Compound, Space group, Method, Result, measured
Al2RuTc, Fm-3m, "PET-OMAD, Reuss's bound at 300 K (on a structure that the potential relaxed and DFT didn't)", MLFF Reuss bound on the bulk modulus at T = 300 K 195 GPa, -
CsGaSe3, P2_1/c, r2SCAN+rVV10, E_form -0.94 eV/atom, -
ThCr2Si2-type BaCu2S2, -, DFT (r2SCAN), calculated E_gap 0.74 eV, BaCu2S2 (phase not stated): band gap 2.3 eV
BiO6Sr2Ta, P-1, hybrid DFT (HSE06), calculated E_gap 3.82 eV, -
L12 triiron aluminide, Pm-3m, DFT (r2SCAN), net magnetic moment μ 1.80 μB per atom, Fe3Al (Fm-3m): saturation moment per atom 1.3 μB
Cu2O2S, I-4, DD-r2SCANH with spin-orbit coupling, DD-r2SCANH minimum direct gap minus fundamental gap 0.00 eV, -
Ca2Pt, Fm-3m, r2SCAN+rVV10, cell volume per atom 27.4 Å3/atom, -
AlGaSi6Y4, P-6m2, DFT (r2SCAN), E_form -0.61 eV/atom, -